Calculated properties

- Ba2Zn2SiGe (P-6m2, hexagonal): DFT-r2SCAN DOS near EF (about ±0.2 eV) 0.213 states/eV per atom
- Hf3Sn (P6_3/mmc, hexagonal): v2-sregTM DOS near EF (about ±0.2 eV) 0.743 states/eV per atom
- Hf2WN (Immm, orthorhombic): N12 DOS near EF (about ±0.2 eV) 0.580 states/eV per atom, average band velocity magnitude at EF 3.279 10⁵ m/s
- Pt2ZrS4Te2 (P3m1, trigonal), fixed Hf2ZrS4Te2 cell: optB88-vdW DOS near EF (about ±0.2 eV) 0.205 states/eV per atom
- Ba2Ag (I4/mcm), on the lattice of Ca2Ag: vdW-DF3-opt1 DOS near EF (about ±0.2 eV) 1.171 states/eV per atom
- TiGeSi (F222, orthorhombic): LAK DOS near EF (about ±0.2 eV) 0.345 states/eV per atom
- Cs2ZnF5 (P4/mmm, tetragonal): DFT-PBEsol (remark: doubtful: the average over energy may be far from the value at the Fermi level itself, and can even change the other way) DOS near EF (about ±0.2 eV) 0.868 states/eV per atom
- Mg3Pt2Au (P4/mmm): AM05 DOS near EF (about ±0.2 eV) 0.244 states/eV per atom, GH 52.31 GPa, Young's modulus (Voigt–Reuss–Hill average) 136.8 GPa, elastic constant C11 185.2 GPa, elastic constant C12 77.43 GPa, elastic constant C13 100.6 GPa